Simulation summary

CaTiO3 in the perovskite structure with 3 Y and 3 Al substituting for Ca and Ti, respectively, per 8 f.u., quasi-random site occupation (one cell), zero-stress geometry by HSE06 on r2SCAN+rVV10 geometries (remark: not checked against measurements; the perovskite cell's tilts and polarity may come from its cation order) => ΔE vs. 0.625 CaTiO3 (perovskite) + 0.375 YAlO3 (perovskite) 54.6 meV per formula unit
silicon (100)-(2×1) with a single chlorine on each dimer atom, after 5.1 Cl per nm² are replaced by fluorine, removal of one surface atom as SiF2(g), periodic surface cell, 1.18 nm² in area by HSE06//r2SCAN+rVV10 (remark: not checked against measurements; an upper bound) => removal energy at the easiest site found, with any ligands taken from the surface 4.68 eV
amorphous mixed oxide of indium, gallium and zinc in the atomic proportions 4:2:3, Ga atom (with a share of the trapped electrons; neighbours O at 1.88, 1.93 and 1.94 Å; nearest metal Zn at 2.46 Å; 3.49 Å from the defect) at interstitial H (charge -1; as a hydroxyl; nearest metals In at 2.3 Å, In at 2.5 Å, Zn at 2.5 Å, In at 2.6 Å and In at 2.8 Å) by HSE06 ΔSCF on r2SCAN geometries (remark: not checked against measurements; a learned potential made the glass; metals trap two of the electrons, and in HSE06 such forms are almost never as stable as charge +1; without the cell's charged background, about 0.2 eV higher per unit of positive charge) => core-electron binding energy shift ΔCEBE of Ga 2p from the Ga mean in the defect-free film -0.48 eV
bare Cu(111), reaction PhPO3H2 → C6H6O3P* + H* (by O-H scission; PhPO3H2 = phenylphosphonic acid), 0.88 nm² cell by rev-vdW-DF2//r2SCAN+rVV10 (remark: r2SCAN+rVV10 missed its lab check on barriers) => energy barrier with respect to the adsorbed state 0.57 eV, TS energy relative to separated reactants -0.49 eV
solution-phase equilibrium NH2OH + [Pb(NH2OH)(H2O)5]²⁺ ⇌ [Pb(NH2OH)2(H2O)3]²⁺ + 2 H2O (solvent: water), ligand, in any protonation state: hydroxylamine by LC-ωPBE-D3(BJ)/SMD//B3LYP-D4 with no outer waters (remark: the same calculation in ωB97M-V/SMD missed its lab check; the method's mean absolute error on like measurements is 8.8 log units) => log10 K_assoc at T = 25 °C 4.3
Nb6Zn7 (R-3m), r2SCAN structure by DFT (PBEsol) => ballistic conductance per unit area across the (0001) plane 0.279 ×10¹⁵ S/m², ballistic conductance per unit area across the (10-10) plane 0.234 ×10¹⁵ S/m², ballistic conductance per unit area across the (11-20) plane 0.232 ×10¹⁵ S/m², ballistic conductance per unit area across the (10-11) plane 0.239 ×10¹⁵ S/m²
amorphous InGaZnO4, O atom (bonded to 1 In, 1 Ga and 2 Zn; 2.65 Å from the defect) at an O vacancy (charge 0; the missing O was bonded to 1 In, 1 Ga and 2 Zn; nearest metals In at 1.7 Å, Ga at 1.7 Å, Zn at 2.4 Å, Zn at 2.8 Å and In at 3.6 Å) by r2SCAN meta-GGA (remark: not checked against measurements; a learned potential made the glass; with the core hole its sign may differ) => initial-state O 1s core-level binding energy shift relative to the O average in the defect-free film 0.39 eV, defect-induced initial-state shift in the O 1s binding energy of the same atom 0.04 eV
NH2N on Ru(10-11) by rev-vdW-DF2 => net charge of the adsorbed species by Bader analysis -0.57 e, work function change upon adsorption at one adsorbate per 0.93 nm² -0.53 eV, highest harmonic wavenumber of the adsorbate 3420 cm^-1
corundum (Al2O3), Al vacancy defect next to the H interstitial, ground-state structure at each charge state q by HSEsol (remark: the spin is unsure; not checked against measurements) => relaxation volume of the defect with charge 0 3.0 Å^3
normal Si–Si bond close to the interface between a nitrided SiO2 film and a (001)-oriented Si substrate, 1.2 Å into the Si from interface 1, total charge 0, reaction: Si-Si + HCl → Si-Cl + H-Si by HSE06 hybrid DFT (remark: one path at one site in one model; not checked against measurements) => reaction energy, ΔE 0.08 eV
Mg-substituted wurtzite Al0.75Sc0.25N, 6.25% on cation sites, with 2.08% of N sites vacant to compensate, fully relaxed, single Al33Sc12Mg3N47 SQS by HSE06 hybrid DFT (remark: this method missed its lab check) => theoretical Eg (counting any defect levels) 2.52 eV
α-quartz SiO2, substitutional Zr impurity at the Si site next to an O interstitial, charge +2, spin 1, about C1 symmetry, nucleus: Zr with 5 O at 1.89 to 2.36 Å, part of the defect, 3.45 Å from the atom with the most spin by HSE06 hybrid DFT (remark: the isotropic part is numerically unsure by about 3 MHz; the isotropic part lacks core polarization) => ⁹¹Zr isotropic hyperfine coupling constant 0.40 MHz
gas-phase reaction Cd(NMe2)2 → CdH(NMe2) + MeN=CH2 by PBE0-D3(BJ) (remark: not checked against measurements) => ΔH‡ (298 K), one step 170.7 kJ mol⁻¹, entropy of activation at 298 K and 1 bar (one step) -3 J/(mol K)
Ta-site Re in amorphous Ta4N5, avg. over sites by RPBE on r2SCAN geometries (remark: not checked against measurements; a learned potential made the glass) => substitutional defect formation energy (bulk Re and bulk Ta reservoirs) 2.45 eV
monoclinic HfO2, substitutional La impurity at the Hf site, charge 0, spin 1/2, about C1 symmetry, nucleus: Hf with 7 O at 2.03 to 2.22 Å, 3.12 Å from the atom with the most spin by r2SCAN on HSE06 geometries => spin-up minus spin-down electron count in the atom's Voronoi cell -0.004 electrons
reaction 3/2 Ir(s) + O3(g) → 3/2 IrO2(s) by optB88-vdW//rev-vdW-DF2 (remark: not checked against measurements) => electronic contribution to the reaction energy -5.96 eV, ΔG at 200 °C with each gas at 1 bar -4.81 eV, ΔG at 300 °C with each gas at 1 bar -4.59 eV, ΔG at 400 °C with each gas at 1 bar -4.37 eV
organosilica glass (SiCOH) with Si:CH3 = 3:1 (model composition Si30C10O55H30), one HCl molecule, bottleneck of one cell, d(center–nearest atom) = 1.13 Å in the unperturbed host, guest–host d_min = 1.73 Å for H···O by rev-vdW-DF2 on r2SCAN+rVV10 geometries (remark: not checked against measurements; the glass is a bond-switching model; the top is approximate, as no saddle converged) => activation energy for permeation, from the gas phase to the top of the easiest path through the glass 0.40 eV, migration barrier from the lowest-energy site to the highest saddle point on the most favorable path through the glass 0.82 eV
gaseous ZrCpBr3, name: tribromo(cyclopentadienyl)zirconium by ωB97M-V//ωB97X-D3(BJ) => Zr 4d character of the excess-electron orbital in the relaxed anion 63 %, Br 4p character of the excess-electron orbital in the relaxed anion 16 %, C 2p character of the excess-electron orbital in the relaxed anion 13 %, proportion of the added electron's orbital lying outside the occupied shells of the free atoms at the optimized anion geometry 8 %, rms radius of the anion orbital holding the extra electron after geometry relaxation 1.9 Å
splitting of CH3NH2* into CH3* and NH2* on the NbSi2(10-12) surface with silicon as the outermost layer by rev-vdW-DF2 (remark: this method missed its lab check; the surface itself rearranges) => activation energy from the adsorbed reactant 1.66 eV
GeAsSe (Pnna), F interstitial, using elemental reference phases for the atomic chemical potentials by rev-vdW-DF2 with HSE06 band edges (remark: a lower state may be missing; not checked against measurements) => defect formation energy E^f for a mid-gap Fermi level -1.83 eV, most stable charge state with the Fermi level at midgap -1 e
(021) twin boundary in m-ZrO2 by DFT (PBEsol) (remark: not checked against measurements; a lower structure may exist; may depend on the cell's size) => σGB (grain boundary energy) 1.393 J m⁻²
the 180° domain wall on (11-20) in wurtzite AlN, the armchair inversion boundary, at +4% biaxial strain across the polar axis by HSE06 on r2SCAN+rVV10 geometries (remark: not checked against measurements) => domain wall formation energy per unit area 233.1 mJ/m², barrier to domain-wall propagation by one step, whole wall moving together 193.7 mJ/m²
wurtzite GaN (P63mc), Ga on N's site, charge +1, spin 3/2, about C3v symmetry, nucleus: N with 4 Ga at 1.92 to 1.96 Å, 3.26 Å from the atom with the most spin, mean of 9 alike by HSE06 hybrid DFT => ¹⁴N A-tensor eigenvalue of smallest magnitude 3.97 MHz, ¹⁴N A-tensor eigenvalue of intermediate magnitude 3.98 MHz, ¹⁴N hyperfine A-tensor eigenvalue with the largest absolute value 7.85 MHz, core-polarization correction to the ¹⁴N Fermi-contact hyperfine coupling -1.14 MHz
aqueous cleavage of the Hf-O bond of Hf(OH)3-OAl(OH)2(H2O) (a cluster model of doped or mixed HfO2) by H3PO4, 3 added explicit waters, c(etchant) = 1 mol/L, via initial addition of the new group to the metal by B3LYP-D4/C-PCM (remark: this method missed its lab check; the metal has fewer neighbors than in many solids, so may react far more easily than its film; the metal may hold too few waters; ωB97M-V's barriers on metals are below measured ones; forms with a further bridge, which can be much lower, were left out) => free energy rise between the two structures that determine the ωB97M-V barrier (25 °C) 51.8 kJ mol⁻¹
a free-standing (100) film of 6 cation layers cut from rutile (P42/mnm) TiO2, 2×2 cell, with 1 NH3 taken up on each face per 54 Å² cell by r2SCAN on r2SCAN+rVV10 geometries (remark: not checked against measurements; these methods wrongly put other TiO2 phases below rutile) => relative energy (bulk P42/mnm rutile plus free NH3 at 0 K taken as zero) 152.4 meV per cation
GaMe3 adsorbed on bare Ge(100), with buckled dimers (p(2×2)), 0.78 intact molecules per nm² by r2SCAN+rVV10 (remark: distant slab atoms move, so it may depend on the cell's size; at best metastable, as a reacted form is lower in r2SCAN+rVV10) => d_min(Ga_ads-Ge_surf) 2.67 Å, maximum adsorption-induced Ga–C bond length change 0.031 Å
gaseous Rh(NH3)⁻, triplet, anion of: amminerhodium by PBE0-D3(BJ)//ωB97X-D3(BJ) (remark: the singlet is spin-contaminated, so the true gap is probably about twice this; more diffuse functions might bind the anion more; the ion is at best metastable) => relative electronic energy of the singlet (triplet = 0) 0.39 eV
H2O2 adsorbed on bare NiAl(110), coverage 1.08 per nm², reacted: split into 2 × OH (on Al and Ni), 1 O-O bond opened by RPBE (remark: the same calculation in r2SCAN+rVV10 missed its lab check; other products may be lower) => reactive adsorption energy from the gas (negative if exothermic) -4.24 eV
B4 ZnO, substitutional C impurity at the Zn site, 1E20 defects/cm3 of charge +2, C relaxes away from the ideal site, no phonon scattering by carriers, direction-averaged by PBEsol (partly with r2SCAN force constants) + T-matrix and Boltzmann transport (remark: the same calculation in r2SCAN missed its lab check on dopants that give free carriers; the defect's scattering is probably a little low; rough, as an atom is too loosely held to be harmonic) => κ_lat at 300 K with boundary scattering (L = 20 nm) 6.71 W/m-K, κ_lat at 300 K with boundary scattering (L = 100 nm) 9.54 W/m-K, κ_lat at 300 K with boundary scattering (L = 1000 nm) 11.9 W/m-K
CH2CH(a) → CH2C(a) + H(a) on Al3Sc(111)-Al/Sc by RPBE//rev-vdW-DF2 (remark: not checked against measurements) => ΔE of reaction with adsorbates at infinite separation -0.15 eV
gas-phase reaction Mo2Cl8 → 2 MoCl4 by RPBE//PBE0-D3(BJ) (remark: not checked against measurements; a ground state's spin is unsure) => ΔH_298 of dissociation -21.7 kJ mol⁻¹
amorphous In-Ga-Zn oxide (In:Ga:Zn = 1:3:6), Zn atom (bonded to 4 O; 3.37 Å from the defect) at interstitial H (charge +1; as a hydroxyl; nearest metals Ga at 2.4 Å, Zn at 2.4 Å, Zn at 2.6 Å, Ga at 3.2 Å and Zn at 3.4 Å) by r2SCAN meta-GGA (remark: not checked against measurements; a learned potential made the glass; without the cell's charged background, about 0.2 eV higher per unit of positive charge; with the core hole its sign may differ) => initial-state Zn 1s core-level binding energy shift relative to the Zn average in the defect-free film -0.20 eV, defect-induced initial-state shift in the Zn 1s binding energy of the same atom 0.01 eV